Calculated properties

Formula	Symmetry	System	Method	Remark	Si-O bond length (most elongated bond of this type) under a tensile strain of 5% [Å]	Si-O bond length (most elongated bond of this type) under a tensile strain of 7.5% [Å]	Si-O bond length (most elongated bond of this type) under a tensile strain of 10% [Å]	Si-O bond length (most elongated bond of this type) under a tensile strain of 12.5% [Å]	Si-O bond length (most elongated bond of this type) under a tensile strain of 15% [Å]	Si-O bond length (most elongated bond of this type) under a tensile strain of 17.5% [Å]
SiO2	P42/mnm	rutile-type structure, in tension along [110], other stresses relaxed	r2SCAN meta-GGA	past the first instability in r2SCAN	1.933	2.000	2.071	2.145	2.220	2.298